According to DFT (r2SCAN), Mn2 Rh1 Sb4 Sr2 (P4mm, tetragonal) has a net magnetization of 0.00 μB per atom.
According to DFT (r2SCAN), La2MoO6 (P21/c) has a net magnetization of 0.00 μB per atom.
At the DFT (r2SCAN) level, Cu2FeO4 (I41/amd) shows a net magnetization of 0.29 μB per atom.
According to DFT (r2SCAN), Na6 Sn2 Zn1 (C2/m, monoclinic) has a net magnetization of 0.00 μB per atom.
At the r²SCAN+D4 level, Au3 Bi1 S3 (P-3m1, trigonal) shows a net magnetization of 0.00 μB per atom.
According to DFT (PBE), Bi3 La1 O2 S4 (Pmma, orthorhombic) has a net magnetization of 0.00 μB per atom.
At the rev-vdW-DF2 level, Br1 Cl3 O1 (P21/m, monoclinic) shows a net magnetization of 0.00 μB per atom.
According to DFT (r2SCAN), Au1 Co1 In1 Ti1 (P4/nmm, tetragonal) has a net magnetization of 0.00 μB per atom.